Calculated properties

We ran DFT (r2SCAN) on Li2CdSn [F-43m, No. 216] and found that its plasma frequency is 0.85 eV, its rms Fermi velocity is 3.82 ×10⁵ m/s and its resistivity times mean free path is 290 ×10⁻¹⁶ Ω m².
We ran DFT (r2SCAN) on NbSeBr [R3m, No. 160] and found that its magnetisation is 0.080 T.
We ran DFT (r2SCAN) on KSrBO3 [P63/mmc] and found that its field gradient Vzz (K) is 5.61 ×10²¹ V/m², its field gradient's asymmetry (K) is 0.00, its quadrupole coupling size (K) is 8.18 MHz, its highest NQR line (K) is 4.09 MHz, its field gradient Vzz (Sr) is -4.81 ×10²¹ V/m² and its field gradient's asymmetry (Sr) is 0.00.
When KCuPuTeS2 [P21/m, No. 11] is calculated with r2SCAN+rVV10, the mean Bader charge (K) is 0.82 e, the mean Bader charge (Cu) is 0.26 e, the mean Bader charge (Pu) is 1.85 e, the mean Bader charge (Te) is -0.61 e and the mean Bader charge (S) is -1.16 e.
We ran r2SCAN+U on CsK2CeBr6 [P21/c] and found that its formation energy is -2.11 eV/atom.
When stillwellite-type strontium borophosphate is calculated with DFT (r2SCAN), the electron effective mass is 0.50 m_e.
When LiVO(PO4)·2H2O [Cmce, No. 64] is calculated with r2SCAN+U, the gap slope with pressure is 5.2 meV/GPa, the calculated gap slope with log volume is -0.34 eV, the calculated least direct gap slope with log volume is -0.36 eV, the log moment slope with log volume is 0.10 and the hydrostatic bulk modulus is 65.2 GPa.
We ran r2SCAN+U on Li4CrO4 [Cmcm] and found that its electrons per atom (filled shells, Cr 3d) is 4.0, its band centre from the valence band top (filled shells, Cr 3d) is -3.86 eV, its electrons per atom (filled shells, O 2p) is 5.2 and its band centre from the valence band top (filled shells, O 2p) is -3.76 eV.
When Ir5Ga6 [Immm, No. 71] is calculated with DFT (r2SCAN), the interband ε2 (3 eV) is 13 and the interband ε2 (5 eV) is 7.3.
We ran r2SCAN+U on MnIn2PaO6 [R3] and found that its formation energy is -2.42 eV/atom.
When chalcopyrite CdSiSb2 is calculated with hybrid DFT (HSE06), the calculated least direct gap is 0.94 eV, the calculated band gap with spin-orbit coupling is 0.78 eV and the calculated least direct gap with spin-orbit coupling is 0.78 eV.
When CaMg5Bi4 [P-3m1, No. 164] is calculated with r2SCAN+rVV10, the electron effective mass is 0.29 m_e.